rev-vdW-DF2 predicts that the band of the antisymmetric C-H stretch of CH2 bonded to C and N (mixed with the symmetric C-H stretch of CH3 bonded to C; the higher in wavenumber of 2 such; one mode per cell) at the reacting site before the step (O)2Hf(NEtMe)2* + H2O → (O)2Hf(NEtMe)(OH)* + HNEtMe (earlier: Hf(NEtMe)4 binds at O-H and loses NEtMe as HNEtMe, then the grafted group loses NEtMe as HNEtMe to another O-H) on a-SiO₂ surface at a coverage of 4.1 OH/nm² (A_cell = 1.5 nm²) (remark: such values missed their lab check in r2SCAN+rVV10; one small patch, and a learned potential made the glass) has a harmonic wavenumber of 2948 cm-1.